{"formula": "α-cristobalite SiO2(101) slab bearing 4.9 single silanols (≡Si-OH) per square nanometer of surface", "case": "band of the bend of SiH bonded to two N and O (the higher in wavenumber of 2 such; one mode per cell) at the reacting site after the step Hf-O-H* + SiH(NMe2)3 → Hf-O-SiH(NMe2)2* + HNMe2 (earlier: HfCl4 binds at O-H and loses Cl as HCl, then H2O replaces the grafted group's Cl with OH, releasing HCl (three times)), 1.6 nm² cell", "xc": "PBEsol", "remark": "not checked against measurements; the product may have lower forms; rough, from few k-points", "IR intensity per cell summed over both in-plane directions [km/mol]": 44}